Simulation summary

## hexagonal perovskite barium nickelate
HSE06 results
calculated direct gap Eg^dir: 3.25 eV

## PaTmO₄ in P4/mmm, no. 123
HSE06 results
remark: 4f levels left out
calculated direct gap Eg^dir: 4.39 eV

## magnesium ferrite in Imma, no. 74
HSE06 results
calculated direct gap Eg^dir: 3.14 eV
density: 4.55 g/cm^3
formation energy ΔEcp relative to the most competing phases: -30 meV/atom
experiment: MgFe2O4 (magnesioferrite, Fd-3m): density = 4.51 g/cm³ (X-ray density, X-ray cell)

## CuCsO in I4/mmm, no. 139
HSE06 results
calculated direct gap Eg^dir: 2.48 eV
calculated band gap with SOC: 2.48 eV
density: 4.70 g/cm^3
formation energy ΔEcp relative to the most competing phases: 6 meV/atom